DFT results

At the ωB97X-D3(BJ) level, the RuClF4···SiCl3F product complex formed by gas-phase ligand exchange between RuF5 and SiCl4 (quartet spin state) shows a Ru-F internuclear distance for the bond broken in going from reactants to products of 2.29 Å, a ruthenium-fluorine bond order from Mayer analysis for the bond that the reaction breaks of 0.16, a Si-Cl internuclear distance for the bond broken in going from reactants to products of 5.67 Å, a silicon-chlorine bond order from Mayer analysis for the bond that the reaction breaks of 0.00, a Ru–Cl separation for the bond created by the reaction of 2.15 Å and a Ru-Cl MBO (bond formed on reaction) of 1.22.